Compound, Space group, Case, Functional, Remark, Result
V2IrCoGe2, Pm, "Nb substituting for V (site 2 of 8), 1 in 16", HSE06 hybrid DFT, -, ΔE_sub -0.21 eV
T′-La2CuO4, "I4/mmm, No. 139", "La-site Ta, 1 out of 10", BEEF-vdW, -, density of states N(E) averaged over approximately E_F ± 0.4 eV 0.095 states/eV per atom
Ti2CoCu, "P4mm, No. 99", "(110) slab, slab thickness = 4.3 Å", r2SCAN meta-GGA, -, work function φ 4.19 eV
Sb2Se3, "P2_1/m, No. 11", "Se-site Br (site 3 of 3), 1 out of 24", r2SCAN-L, doubtful: it includes the strain energy of another functional's geometry, ΔE_sub -0.62 eV
Hf4Bi7Sb, "I-42m, No. 121", -, PET-MAD-S 1.6 (machine-learned potential), -, v_t (polycrystal) 1.546 km s⁻¹; Debye temperature from elastic wave velocities 173.3 K
Ba2MgB2O6, "R-3m, No. 166", "O-site Se, 1 out of 24", DFT-LDA, doubtful: it includes the strain energy of another functional's geometry, ΔE_sub 6.18 eV
MnPt3, "P6_3/mmc, No. 194", "(0001) slab, slab thickness = 6.7 Å", r2SCAN meta-GGA, doubtful, spin polarisation near the Fermi level -16.84 %
Sc3GaAl2P6, "C222, No. 21", -, r2SCAN meta-GGA, doubtful: the cell and its end members may not have kept one structure, "energy of mixing ΔE_mix (reference states: Ga2AlP3 and Sc2AlP3, both in space group C222) 35.19 meV/atom"
NaBa2O6I, "I4/mmm, No. 139", "O-site F, 1 out of 18", GGA-PBEsol, -, calculated HOMO-LUMO energy gap ΔE_HL 0.103 eV
Hf4CuP, "P4/mcc, No. 124", -, r2SCAN+SOC, doubtful: it includes the strain energy of another functional's geometry, formation enthalpy -0.57 eV per atom
Ni3In, "P6_3/mmc, No. 194", "(0001) slab, slab thickness = 8.3 Å", r2SCAN meta-GGA, doubtful, total magnetic moment per atom 0.28 μB/atom
MgHfZrPd, P4mm, "(110) surface, 6.9 Å film", HSE06 hybrid DFT, doubtful: it includes the strain energy of another functional's geometry, E_surf 1.66 J/m²
MgPbSe2, C2/m, "(100) surface, 10.1 Å film", MS1, -, calculated E_gap 0.36 eV
Ti2NiAu, "P4mm, No. 99", "Ni-site Pd, 1 out of 8", HSE06 hybrid DFT, -, density of states N(E) averaged over approximately E_F ± 0.4 eV 0.500 states/eV per atom
Pb8Mg2Te5SSe4, "Amm2, No. 38", -, HSE06 hybrid DFT, -, calculated E_gap 0.79 eV
Sc4BiSe3, "Pmmm, No. 47", "neutral Se self-interstitial, 32-atom host supercell, chemical potentials taken from the elemental phases", r2SCAN meta-GGA, -, formation enthalpy 1.48 eV
BaCoF6, "R-3m, No. 166", "(11-20) slab, slab thickness = 3.6 Å", HSE06 hybrid DFT, -, total magnetic moment per atom 0.62 μB/atom
IrRh2, -, "(001) film, ~11 Å thick", GGA-PBEsol, -, a-axis lattice constant 3.797 Å; b-axis lattice constant 3.797 Å; mean nearest-neighbor separation 2.639 Å; z_max − z_min of the atomic positions 9.367 Å
Mn3Rh, -, "(111) film, roughly 8 Å in thickness, outermost Mn sites occupied by Ir", HSE06 hybrid DFT, doubtful, density of states N(E) averaged over approximately E_F ± 0.2 eV 0.668 states/eV per atom
NbPt6Ga, P4/mmm, "neutral Ga vacancy, 32-atom cell", r2SCAN meta-GGA, -, density of states N(E) averaged over approximately E_F ± 0.4 eV 0.467 states/eV per atom
Rb2TeBr4I2, "I4/m, No. 87", "neutral I monovacancy, 36-atom host supercell", GGA-PBEsol, -, total spin magnetic moment of the cell 1 μ_B; largest single-site spin moment (m_max) 0.319 μ_B
K2MgH4Cr2O10, "P-1, No. 2", "Cr-site vanadium, 1 out of 6", DD-r2SCANH, -, calculated HOMO-LUMO energy gap ΔE_HL 4.810 eV; total spin magnetic moment of the cell 1 μ_B; largest single-site spin moment (m_max) 0.793 μ_B
CaC6, "P6_3/mmc, No. 194", "neutral Ca self-interstitial, 42-atom supercell, Ca-rich conditions", SCAN+rVV10, doubtful: it includes the strain energy of another functional's geometry, formation enthalpy 0.53 eV
Zr2Pt4S6AsSe5, Cm, far pair, rVV10, -, density of states N(E) averaged over approximately E_F ± 0.4 eV 0.239 states/eV per atom